Simulation summary

When La on Hf's site next to Sc on Hf's site in HfO2 in Pca21 is calculated with HSE (remark: the host may rearrange around La_Hf–Sc_Hf(+2); the host may rearrange around La_Hf(+1); the host may rearrange around Sc_Hf(+1)), the pair binding energy for (La_Hf–Sc_Hf)^{••} from La_Hf^{•} + Sc_Hf^{•} (energy cost of separating the pair) is 0.91 eV.

We ran HSE on the carbon–magnesium complex (C_Al–Mg_Al) in α-aluminum(III) oxide in R-3c (remark: C_Al–Mg_Al(-6) can rearrange into a lower defect; C_Al–Mg_Al(-6) has rearranged away from the named sites; the host may rearrange around C_Al–Mg_Al(-6); some electrons of C_Al–Mg_Al(-6) may be the host's own; C_Al–Mg_Al(-6) may not be converged; the host may rearrange around C_Al(-3)) and found that its pair binding energy for Fermi energy at the conduction band edge (energy cost of separating the pair) is -0.23 eV.

We ran HSE on Mg on Ga's site next to S on O's site in β-Ga2O3 in C2/m and found that its pair binding energy for Fermi energy at mid-gap (energy cost of separating the pair) is -0.09 eV, its pair binding energy for Fermi energy at the conduction band edge (energy cost of separating the pair) is -0.09 eV and its pair binding energy for neutral pair from neutral constituents (energy cost of separating the pair) is 0.82 eV.

When the nitrogen–sulfur complex (N_O–S_O) in alpha-quartz silicon(IV) oxide in P3221 is calculated with PBE0 (remark: the host may rearrange around N_O–S_O(+3); N_O–S_O(+3) may not be converged; S_O(+2) may not be converged; the host may rearrange around S_O(+2)), the pair binding energy for (N_O–S_O)^{•••} from N_O^{•} + S_O^{••} (energy cost of separating the pair) is 1.73 eV.